crystal	space group	case	functional	remark	result
C3GeSi2	Cm	+0.8% (100) biaxial strain	r2SCAN	-	E_strain 2.395 meV atom⁻¹; avg. in-plane stress (+ = tension) 4.505 GPa
rock-salt BaS	Fm-3m	+2.4% biaxial strain in the (111) plane, other dimensions held	mBEEF	-	E_strain 10.38 meV atom⁻¹; avg. in-plane stress (+ = tension) 2.155 GPa
normal spinel magnesium aluminum oxide	-	uniaxial strain ε = -0.75% along [111]	MACE-MPA-0 (machine-learned potential)	-	E_strain 0.577 meV atom⁻¹; uniaxial stress σ (positive in tension) -2.536 GPa
hcp Fe	P63/mmc	+1% uniaxial strain along [1-100]	PET-OMat-S (machine-learned potential)	-	E_strain 0.952 meV atom⁻¹; uniaxial stress σ (positive in tension) 3.130 GPa
manganese aluminum boride MAB phase	-	under biaxial strain of +2.4% in the (100) plane, other dimensions fixed	SevenNet-0 (machine-learned potential)	-	E_strain 12.53 meV atom⁻¹; avg. in-plane stress (+ = tension) 8.078 GPa
Ag2GeSTe2	Cmc2_1	uniaxial strain ε = +1.6% along [100]	PBEsol	-	E_strain 0.755 meV atom⁻¹; uniaxial stress σ (positive in tension) 0.594 GPa
S2Se2Sn7Te3	R-3m	+1.2% (0001) biaxial strain	r2SCAN	-	E_strain 1.881 meV atom⁻¹; avg. in-plane stress (+ = tension) 0.893 GPa
scheelite-type BaMoO4	I41/a	+3% biaxial strain in the (001) plane, other dimensions held	r2SCAN	-	E_strain 11.88 meV atom⁻¹; avg. in-plane stress (+ = tension) 3.811 GPa
Al5Co4Mo	P4/mmm	+2.4% (001) biaxial strain	r2SCAN+SOC	doubtful	E_strain 13.63 meV atom⁻¹
HfCo4Ge6	I-42m	+0.5% uniaxial strain along [110]	MACE-MPA-0 (machine-learned potential)	-	E_strain 0.126 meV atom⁻¹; uniaxial stress σ (positive in tension) 0.582 GPa
NbO8Ru3	C2/m	+2% (001) biaxial strain	SevenNet-l3i5 (machine-learned potential)	-	E_strain 5.388 meV atom⁻¹; avg. in-plane stress (+ = tension) 4.054 GPa
B3 beryllium telluride	-	+6.75% shear, axes [110] and [001]	GFN1-xTB (tight binding)	-	E_strain 22.74 meV atom⁻¹; shear stress component 5.059 GPa
Ge10PbSn5	P3m1	+1% (0001) biaxial strain	r2SCAN	doubtful	E_strain 1.881 meV atom⁻¹
Bi8Te3	R-3m	under biaxial strain of -1.5% in the (0001) plane, other dimensions fixed	PBEsol	-	E_strain 5.074 meV atom⁻¹; avg. in-plane stress (+ = tension) -1.631 GPa
Pt2NiCu9	Cmmm	+4.5% biaxial strain in the (001) plane	PET-OMat-S (machine-learned potential)	-	E_strain 15.24 meV atom⁻¹; avg. in-plane stress (+ = tension) 3.566 GPa
AgCl6Mo	R-3	uniaxial strain ε = -1% along [1-100]	PET-OMat-S (machine-learned potential)	-	E_strain 0.120 meV atom⁻¹; uniaxial stress σ (positive in tension) -0.149 GPa
HfS2Se2Ta	-	two-dimensional structure, +1.2% equibiaxial in-plane strain	PET-OMat-S (machine-learned potential)	-	E_strain 2.861 meV atom⁻¹; average in-plane stress (tensile positive) 1.021 N/m
ordered Sn0.1Ge0.3Si0.6	Imm2	+1.5% shear, axes [001] and [010]	PBEsol	-	E_strain 0.940 meV atom⁻¹; shear stress component 0.912 GPa
As4B3Ga3Sb2	P3m1	-3.6% (0001) biaxial strain	r2SCAN	-	E_strain 29.37 meV atom⁻¹; avg. in-plane stress (+ = tension) -6.252 GPa
Hf3N8Si3	C2	under biaxial strain of +1% in the (001) plane, other dimensions fixed	PBEsol	-	E_strain 2.840 meV atom⁻¹; avg. in-plane stress (+ = tension) 4.101 GPa
ordered Sn0.4Ge0.6S0.2Se0.8	R3m	+1.2% (10-10) biaxial strain	r2SCAN	-	E_strain 0.956 meV atom⁻¹; avg. in-plane stress (+ = tension) 0.602 GPa
Ba2BiHgSb	Cmc2_1	+0.75% (001) biaxial strain	r2SCAN	-	E_strain 0.629 meV atom⁻¹; avg. in-plane stress (+ = tension) 0.383 GPa
BaCu2P2	P4/nmm	+3% biaxial strain in the (001) plane	r2SCAN	doubtful	E_strain 14.02 meV atom⁻¹
gray arsenic	-	uniaxial strain ε = +2% along [1-100]	LDA	-	E_strain 2.186 meV atom⁻¹; uniaxial stress σ (positive in tension) 1.820 GPa
Ba2Cl2PTl	P-6m2	[1-100] axis strained by -2.25%, remaining dimensions unchanged	r2SCAN	-	E_strain 2.840 meV atom⁻¹; uniaxial stress σ (positive in tension) -1.019 GPa
AgBa2CuSb2	P-6m2	uniaxial strain ε = +2% along [11-20]	r2SCAN	-	E_strain 3.088 meV atom⁻¹; uniaxial stress σ (positive in tension) 1.639 GPa
beta-tungsten	-	uniaxial strain ε = -1% along [110]	PET-OMat-S (machine-learned potential)	-	E_strain 1.482 meV atom⁻¹; uniaxial stress σ (positive in tension) -2.933 GPa
ordered Hg0.5Zn0.5S0.75Te0.25	R3m	-1% (11-20) biaxial strain	PBEsol	-	E_strain 1.321 meV atom⁻¹; avg. in-plane stress (+ = tension) -0.886 GPa
1T-platinum(IV) sulfide	P-3m1	+4.5% shear, axes [11-20] and [0001]	optB88-vdW	-	E_strain 3.030 meV atom⁻¹; shear stress component 1.121 GPa
lead(II) telluride	P6_3/mmc	uniaxial strain ε = -2% along [0001]	GFN1-xTB (tight binding)	-	E_strain 2.141 meV atom⁻¹; uniaxial stress σ (positive in tension) -1.119 GPa
B8 barium monoxide	-	-2.4% (11-20) biaxial strain	rigid-ion Morse (force field)	-	E_strain 7.210 meV atom⁻¹; avg. in-plane stress (+ = tension) -2.267 GPa
BaLaMn2S5	P4/mmm	-0.75% (001) biaxial strain	MACE-MPA-0 (machine-learned potential)	-	E_strain 1.232 meV atom⁻¹; avg. in-plane stress (+ = tension) -1.126 GPa